Calculated properties

We ran rev-vdW-DF2 on orthorhombic ordered ScZn0.25Cd0.75Sn [Imm2, No. 44] (remark: doubtful: it includes the strain energy of another functional's geometry) and found that its energy of mixing from ScZnSn and ScCdSn in the P63/mmc structure is 6.357 meV/atom.